Simulation summary

Sr$_2$CdAlBi$_4$ (I$\bar{4}$m2, No. 119), (001)-plane biaxial strain: -3%
functional: DFT-PBE
lattice constant a: 4.655 Å
lattice constant c: 22.77 Å
density: 7.742 g/cm³
mean distance to the nearest neighbour: 3.183 Å
shortest distance from Bi to its first shell of neighbours: 2.990 Å
longest distance from Bi to its first shell of neighbours: 3.471 Å